PBEsol gives Li$_{8}$Se$_{3}$O (Pm$\bar{3}$m) a calculated band gap of 2.33 eV. GLLB-SC predicts that LiH (Fm-3m) has a calculated band gap of 6.34 eV. PBE0 predicts that BaTe (Fm$\bar{3}$m) (at the lattice parameters of PbTe) has a calculated band gap of 1.77 eV. r2SCAN predicts that InGa$_{2}$N$_{3}$ (I$\bar{4}$m2) has a calculated band gap of 1.02 eV.